Computed values

Formula, Space group, Case, Functional, Result
HfS2, Pca21, -, DFT-PBEsol, heat of formation -1.51 eV per atom
C2H3P, Cmc2_1, at 1.5 GPa, HSE06+D3, calculated smallest direct gap 4.240 eV